Simulation summary

α-cristobalite SiO2(101) with 4.9 Q3 silanols (single Si-OH) per nm², reaction Hf-O-H* + GaMe3 → Hf-O-GaMe2* + CH4 (next cycle's ligand exchange; following O-H* + HfCl4 → O-HfCl3* + HCl and then O-HfCl3* + H2O → O-HfCl2(OH)* + HCl and then O-HfCl2(OH)* + H2O → O-HfCl(OH)2* + HCl and then O-HfCl(OH)2* + H2O → O-Hf(OH)3* + HCl; the grafted Hf is bonded to one O and one OH of the surface), 1.63 nm² slab cell | r²SCAN+rVV10 | TS distance between the H and C atoms that become bonded: 1.45 Å | TS distance between the Ga and O atoms that become bonded: 2.08 Å | transition-state interatomic distance of the O–H bond broken in the reaction: 1.20 Å | transition-state interatomic distance of the Ga–C bond broken in the reaction: 2.18 Å | ν_i(TS), lower bound: 1213 cm-1
β-Si3N4(0001) surface with OH and NH densities of 6.0 and 6.0 nm⁻², respectively, reaction O-H* + HfCp(OMe)3 → O-Hf(OMe)3* + CpH (HfCp(OMe)3 = (cyclopentadienyl)trimethoxohafnium), lateral cell area: 1.50 nm² | r²SCAN+rVV10 (remark: the slab has a lower form) | H–C separation at the saddle point for the bond that forms: 1.36 Å | Hf–O separation at the saddle point for the bond that forms: 2.14 Å | O–H separation at the saddle point for the bond that breaks: 1.29 Å | lower bound on the imaginary frequency along the reaction coordinate at the transition state: 1071 cm-1